amorphous ternary oxide containing gallium and zinc in a mole ratio of 1 to 2, O atom (bonded to 1 Ga and 3 Zn; 3.82 Å from the defect) at an O vacancy (charge +2; the missing O was bonded to 1 Ga and 3 Zn; nearest metals Zn at 2.3 Å, Zn at 2.4 Å, Zn at 2.7 Å, Ga at 3.0 Å and Ga at 3.5 Å) | DFT-r2SCAN (remark: not checked against measurements; a learned potential made the glass; without the cell's charged background, about 0.2 eV higher per unit of positive charge; with the core hole its sign may differ) | O 1s XPS binding energy shift (initial-state approximation) referenced to the mean of all O sites in the defect-free film 0.07 eV | initial-state O 1s core-level binding energy shift relative to the same atom in the defect-free structure -0.37 eV
amorphous 3:2:1 indium-gallium-zinc oxide, O atom (bonded to 3 In and 1 Zn; 3.75 Å from the defect) at interstitial H (charge -1; as H on metal; nearest metals In at 1.8 Å, Zn at 2.1 Å, Ga at 2.7 Å, Zn at 3.1 Å and Ga at 3.5 Å) | DFT-r2SCAN (remark: not checked against measurements; a learned potential made the glass; usually not the lowest form at this charge; without the cell's charged background, about 0.2 eV higher per unit of positive charge; with the core hole its sign may differ) | O 1s XPS binding energy shift (initial-state approximation) referenced to the mean of all O sites in the defect-free film -0.16 eV | initial-state O 1s core-level binding energy shift relative to the same atom in the defect-free structure -0.25 eV